Simulation summary

PET-MAD-S 1.6 (machine-learned potential) run on CsNa4Ba (P-6m2) finished: modulus of rigidity (Hill average) = 3.06 GPa, E_Hill = 7.89 GPa, elastic constant C11 = 10.58 GPa, elastic constant C12 = 4.48 GPa, elastic constant C13 = 3.80 GPa, elastic constant C33 = 10.33 GPa
PET-OMat-S (machine-learned potential) run on orthorhombic Cd4Se2STe (Pmm2, orthorhombic) finished: modulus of rigidity (Hill average) = 15.39 GPa, E_Hill = 41.25 GPa, highest Gamma-point phonon wavenumber of the calculated cell = 245.4 cm^-1, energy relative to the composition-weighted average of Cd4S3Te and Cd4Se3Te in their Pmm2 forms = 0.407 meV atom⁻¹, isotropic Poisson ratio (VRH) = 0.341, polycrystalline P-wave velocity = 3.483 km s⁻¹
PET-MAD-S 1.6 (machine-learned potential) run on trigonal WSi3C4 (P3m1, trigonal) finished: modulus of rigidity (Hill average) = 104.6 GPa, E_Hill = 271.1 GPa, elastic constant C11 = 407.4 GPa, elastic constant C12 = 130.3 GPa, elastic constant C13 = 101.2 GPa, elastic constant C33 = 515.8 GPa
PET-MAD-S 1.6 (machine-learned potential) run on monoclinic Si4Ge2CSn (Pm, monoclinic) finished: modulus of rigidity (Hill average) = 51.21 GPa, E_Hill = 127.2 GPa, highest Gamma-point phonon wavenumber of the calculated cell = 746.3 cm^-1, isotropic Poisson ratio (VRH) = 0.242, polycrystalline P-wave velocity = 6.031 km s⁻¹, polycrystalline shear wave velocity = 3.518 km s⁻¹
MACE-MPA-0 (machine-learned potential) run on tetragonal NbCo2Al (P4/mmm, tetragonal) finished: modulus of rigidity (Hill average) = 87.23 GPa, E_Hill = 228.8 GPa, elastic constant C11 = 299.1 GPa, elastic constant C12 = 116.7 GPa, elastic constant C13 = 164.4 GPa, elastic constant C33 = 350.1 GPa
MACE-MPA-0 (machine-learned potential) run on tetragonal ordered Sr0.375Ca0.625 (I4/mmm, tetragonal) finished: modulus of rigidity (Hill average) = 6.42 GPa, E_Hill = 16.92 GPa, highest Gamma-point phonon wavenumber of the calculated cell = 136.9 cm^-1, mixing enthalpy (reference states: Sr and Ca, both in space group Fm-3m) = 16.85 meV atom⁻¹, isotropic Poisson ratio (VRH) = 0.317, polycrystalline P-wave velocity = 3.420 km s⁻¹
SevenNet-l3i5 (machine-learned potential) run on triclinic HfSn2GeO8 (P-1, triclinic) finished: modulus of rigidity (Hill average) = 93.16 GPa, E_Hill = 240.2 GPa, highest Gamma-point phonon wavenumber of the calculated cell = 749.0 cm^-1, energy relative to the composition-weighted average of HfSn3O8 and HfGe3O8 in their C2/m forms = 12.94 meV atom⁻¹, isotropic Poisson ratio (VRH) = 0.289, polycrystalline P-wave velocity = 6.623 km s⁻¹
PET-MAD-S 1.6 (machine-learned potential) run on orthorhombic HfTa2C3 (Immm, orthorhombic) finished: modulus of rigidity (Hill average) = 145.6 GPa, E_Hill = 364.8 GPa, isotropic Poisson ratio (VRH) = 0.253, polycrystalline P-wave velocity = 5.628 km s⁻¹, polycrystalline shear wave velocity = 3.237 km s⁻¹, Debye temperature from elastic constants = 474.4 K
PBEsol run on monoclinic NaLi2Sc3N3Cl3 (Cm, monoclinic) finished: modulus of rigidity (Hill average) = 36.40 GPa, E_Hill = 91.72 GPa, highest Gamma-point phonon wavenumber of the calculated cell = 576.7 cm^-1, energy relative to the composition-weighted average of NaScNCl and LiScNCl in their R3m forms = 5.575 meV atom⁻¹, isotropic Poisson ratio (VRH) = 0.260, polycrystalline P-wave velocity = 6.096 km s⁻¹
PET-OMAD-S (machine-learned potential) run on Hf2NbTi2C5 (R3m) finished: modulus of rigidity (Hill average) = 167.6 GPa, E_Hill = 410.9 GPa, elastic constant C11 = 466.1 GPa, elastic constant C12 = 135.3 GPa, elastic constant C13 = 150.7 GPa, elastic constant C33 = 440.5 GPa
rigid-ion Morse (force field) run on Sn3SiO8 (P2/m) finished: modulus of rigidity (Hill average) = 115.0 GPa, E_Hill = 296.1 GPa, isotropic Poisson ratio (VRH) = 0.287, polycrystalline P-wave velocity = 7.739 km s⁻¹, polycrystalline shear wave velocity = 4.229 km s⁻¹, Debye temperature from elastic constants = 631.0 K
MACE-MPA-0 (machine-learned potential) run on orthorhombic Ni8SnGeSi6 (Amm2, orthorhombic) (remark: doubtful: it relaxed to a cell whose proportions differ from the given one's by over 8%) finished: modulus of rigidity (Hill average) = 56.79 GPa, E_Hill = 152.2 GPa, highest Gamma-point phonon wavenumber of the calculated cell = 343.9 cm^-1, energy relative to the composition-weighted average of Ni4GeSi3 and Ni4SnSi3 in their Pmm2 forms = 2.743 meV atom⁻¹, isotropic Poisson ratio (VRH) = 0.340, polycrystalline P-wave velocity = 5.807 km s⁻¹